First-principles data

## LuPt2Si in Pnma
r²SCAN results
modulus of elasticity in shear: 64.3 GPa
E-modulus: 171 GPa

## LuSbO4 in C2/c
r²SCAN results
modulus of elasticity in shear: 86 GPa

## ScNi2Zn in Fm-3m
r²SCAN results
modulus of elasticity in shear: 30 GPa
E-modulus: 83 GPa

## NaYHg2O4 in C2/m
r²SCAN results
modulus of elasticity in shear: 23 GPa
E-modulus: 60 GPa

## V2Si in Pnma
r²SCAN results
modulus of elasticity in shear: 115 GPa
E-modulus: 290 GPa

## ReRu4B5 in Amm2
r²SCAN results
modulus of elasticity in shear: 191 GPa
E-modulus: 481 GPa

## CuGaGeS4 in I-4
r²SCAN results
modulus of elasticity in shear: 31 GPa
E-modulus: 77 GPa

## Y2CoGa8 in P4/mmm
r²SCAN results
modulus of elasticity in shear: 51.8 GPa
E-modulus: 129 GPa

## Al3CrO6 in R3
PBE results
modulus of elasticity in shear: 134.1 GPa
E-modulus: 336 GPa

## wurtzite-stannite Cu2MgSiS4
r²SCAN results
modulus of elasticity in shear: 31 GPa
E-modulus: 83 GPa

## LaEu2Pt7B2 in R-3m
r²SCAN results
modulus of elasticity in shear: 66 GPa
E-modulus: 174 GPa

## Sc2CuSi2 in C2/m
r²SCAN results
modulus of elasticity in shear: 75 GPa
E-modulus: 184 GPa

## DyNiB4 in Cmmm
PBE results
modulus of elasticity in shear: 147 GPa
E-modulus: 354 GPa

## chromium gallium carbide (Cr2GaC) in P6_3/mmc
r²SCAN results
modulus of elasticity in shear: 94.5 GPa
E-modulus: 232 GPa

## NiCuZn3Sb3 in P3m1
r²SCAN results
modulus of elasticity in shear: 27 GPa
E-modulus: 73 GPa

## Pd6Al2Si in P-62m
r²SCAN results
modulus of elasticity in shear: 34.2 GPa
E-modulus: 96 GPa

## Rb5CuO2S in P4/mmm
r²SCAN+rVV10 results
modulus of elasticity in shear: 11 GPa
E-modulus: 28 GPa

## Ni9Ga7 in I4/mmm
r²SCAN results
modulus of elasticity in shear: 64.9 GPa
E-modulus: 174 GPa

## TlWF6 in R-3
r²SCAN+rVV10 results
modulus of elasticity in shear: 11 GPa
E-modulus: 29 GPa

## NaMn2AlTe4 in I-42m
r²SCAN+rVV10 results
modulus of elasticity in shear: 9 GPa
E-modulus: 26 GPa

## Hf4Ag3 in I4/mmm
r²SCAN results
modulus of elasticity in shear: 49 GPa
E-modulus: 131 GPa

## sodium hydroxide (NaOH) in R-3
PBE results
modulus of elasticity in shear: 3.5 GPa
E-modulus: 10 GPa

## Pt2Ga in Pnma
PBE results
modulus of elasticity in shear: 46.3 GPa
E-modulus: 129 GPa

## VRh3 in Pm-3m
r²SCAN results
modulus of elasticity in shear: 170 GPa
E-modulus: 425 GPa